Calculated properties

Compound & Symmetry & Method & Remark & Formation energy [eV per atom] \\
\hline
LaRuRh & Imma & PBEsol & - & -0.39 \\
BaAlGaO4 & P1, triclinic & r2SCAN & - & -2.88 \\
HfSiC2 & P6_3mc, hexagonal & r²SCAN+rVV10 & doubtful: it includes the strain energy of another functional's geometry & -0.20 \\
Al2Ga2N2PAs & Fmm2, orthorhombic & WC & - & -0.52 \\
LaAsO3 & R3m, rhombohedral & RPA@r²SCAN & - & -2.51 \\
AgCuGa2Se4 & I-42m, tetragonal & PBEsol & - & -0.41 \\
CaBiO2I & I4mm, tetragonal & AM05 & - & -1.83 \\
La3Rh2In3 & P-62m, hexagonal & rVV10 & doubtful: it includes the strain energy of another functional's geometry & -0.63 \\
Zr4AsC2S & P-6m2 & MACE-MPA-0 (machine-learned potential) & - & -1.18 \\
Hg5S4Te & I-4m2, tetragonal & SevenNet-0 (machine-learned potential) & - & -0.13 \\
In4PAsSb2 & R3m, rhombohedral & PET-OMat-S+D3(BJ) (machine-learned potential) & - & -0.06 \\
Sn3PtS4Se4 & P3m1, trigonal & LDA & doubtful: it includes the strain energy of another functional's geometry & -0.47 \\